First-principles data

| Crystal | Symmetry | Functional | Remark | ΔH_mix relative to FePSe (P21/c) and FeAsSe (P21/c) [meV/atom] |
|---|---|---|---|---|
| Fe2AsPSe2 | P21 | LDA+U | doubtful: it includes the strain energy of another functional's geometry | 11.05 |